DFT results

compound & space group & case & method & surface energy per unit area [J/m^2] \\
\hline
ordered Ga$_{0.25}$Al$_{0.75}$N (010) surface & Cm & 7.8 Å thick & CHGNet 0.3.0 (machine-learned potential) & 1.51 \\